Within ωB97M-V/SMD//B3LYP-D4, the second intermediate in the aqueous cleavage of the Si-N bond of Si(NH2)2(OH)-N(SiH3)2 (a cluster model of silicon nitride) by HF2⁻ (3 further explicit waters, etchant at 1 mol/L, associative path; at this point: adduct) is found to have a WBI of the Si–N bond to the leaving group of 0.63, an IAO net charge q(Si) of the central atom of 1.78 e, a leaving N atom charge (IAO) of -1.34 e and a Wiberg index of the Si–F bond just formed of 0.48.
pseudomorphic Ti on monolayer MoS2 (1 monolayer) was studied in r2SCAN+rVV10, where its vacuum level relative to the Fermi level equals 3.97 eV, its min. distance, first deposited layer to substrate sulfur atoms equals 2.34 Å, its Bader charge per atom in the first layer equals 0.87 e, its absolute Hirshfeld spin moment per atom of the top layer equals 1.03 Bohr magnetons and its d-band center of the topmost atomic layer (E$_F$ = 0) equals 0.73 eV.
CoCp2 adsorbed on hydroxylated α-Al2O3(0001), with 15.3 bridging OH per nm² (intact molecule, surface coverage 0.73 nm^-2) was studied in r2SCAN+rVV10, where its shortest nonbonded distance from H of the adsorbed species to O of the substrate surface equals 2.22 Å, its maximum change in Co–C bond length upon adsorption equals 0.071 Å and its largest change in C-C bond length on adsorption equals 0.036 Å.
The H$_\text{i}$ defect in rhombohedral ordered PbZr$_{0.5}$Ti$_{0.5}$O$_3$ (space group R3m, No. 160) (each chemical potential set to the energy per atom of the pure element) was studied in rev-vdW-DF2 with HSE06 band edges (remark: a lower state may be missing; not checked against measurements), where its E$_{form}$ (E$_F$ at midgap) equals 0.09 eV and its preferred defect charge q with the electron chemical potential at mid-gap equals 1 e.
Within ωB97X-D3(BJ), gaseous CH2FCH=CH2 (name: 3-fluoropropene) is found to have a zero-point energy of 2.002 eV.
Within r²SCAN, an O vacancy (charge +1; the missing O was bonded to 4 In; nearest metals In at 1.9 Å, In at 2.1 Å, In at 2.3 Å, In at 2.5 Å and Ga at 3.4 Å) in In-Ga-O in the amorphous phase (In:Ga at. ratio 2:1) (remark: not checked against measurements; a learned potential made the glass; it may ionize in a larger cell; this form is never the stable one in HSE06) is found to have an rms EPR linewidth ΔB$_{rms}$ (whole pattern, In, Ga and H hyperfine structure) of 186.8 mT, a standard deviation of the full EPR spectrum due to In, Ga and H hyperfine splittings excluding the largest-contributing nucleus of 108.6 mT and an effective fraction of the ~180-atom cell over which the spin is delocalised (participation ratio) of 0.102.
the gas-phase ion-pair dissociation e⁻ + AlH$_2$F → AlHF⁺ + H⁻ + e⁻ was studied in B2GP-PLYP-D3(BJ)//ωB97X-D3(BJ) (remark: not checked against measurements), where its reaction threshold energy from thermochemistry at 0 K equals 10.72 eV.
Within ωB97M-V//ωB97X-D3(BJ), gaseous SH(NEt2) (name: (diethylamido)hydridosulfur) (remark: not checked against measurements) is found to have a first vertical ionization energy of 8.89 eV, an IE_ad of 7.55 eV and an AEA (anion consists of loosely bound fragments) of 0.19 eV.
a free-standing (011) film of 6 cation layers cut from monoclinic (P21/c) HfO2 (bare) was studied in HSE06 on r2SCAN+rVV10 geometries (remark: not checked against measurements; the k-mesh can miss a band edge), where its average ionization potential of the two surfaces equals 7.01 eV, its average electron affinity (EA) of the top and bottom surfaces equals 1.69 eV and its theoretical bandgap (counting any surface states) equals 5.3 eV.
Within r2SCAN ΔSCF, the Na$_\text{Ga}$ defect in wurtzite GaN (charge -2, atom: Ga with 4 N at 1.87 to 1.97 Å, 3.2 Å from the defect) (remark: such values missed their lab check, which had only other elements) is found to have a Ga 2p binding energy shift with respect to the pristine bulk of -0.97 eV, an initial-state term of ΔE$_B$(Ga 2p) (defective minus perfect crystal) of -0.96 eV and a final-state term of the Ga 2p CLS (referenced to the defect-free bulk) of -0.01 eV.
[WO$_2$Cl(OH)$_2$(H$_2$O)]- (solvent: water) (octahedral structure, 2S + 1 = 1) was studied in ωB97M-V/SMD//B3LYP-D4 with 12 explicit outer waters, where its intrinsic atomic orbital charge summed over the explicit outer waters equals -0.09 e.
the osmium adatom on the Al termination of CsCl-type OsAl(100) (bulk-terminated, minimum-surface-energy termination) was studied in r²SCAN (remark: not checked against measurements; uses lower magnetic states in which it wasn't relaxed), where its effective energy of formation at 300 °C with respect to the bulk stoichiometric crystal equals 2.20 eV.